DFT results

Compound & Case & Theory & Remark & Distance from Mo to its nearest bonded C neighbour [Å] & Longest Mo–C bond length [Å] & Shortest Mo(adsorbate)–Ir(surface) bond length [Å] & Largest Mo(adsorbate)–Ir(surface) bond distance [Å] & z − z(top heavy atom of the adsorbate-free surface) [Å] \\
\hline
bare Ir(111) & Mo atom (in C4MoO4; bonded to 4 C, and to 3 Ir of the surface) of reacted Mo(CO)6 (split into C4MoO4 (on Ir) and 2 × CO (on Ir)), coverage 0.98 per nm² & r²SCAN+rVV10 & other products may be lower & 1.97 & 2.14 & 2.62 & 2.85 & 2.3 \\